First-principles data

- clean Ir(111) surface, C atom (in C7H9; bonded to 3 C, and to Ir of the surface) of the adsorbed product of the step Ru(EtCp)2 → Ru(EtCp)* + EtCp*, θ = 0.98 nm⁻²: r2SCAN+rVV10 (remark: the product may have lower forms) shortest bond length C-C 1.44 Å, longest bond length C-C 1.51 Å, bond length C-Ir (to the surface) 2.20 Å, height above the adsorbate-free surface's top heavy atom 2.3 Å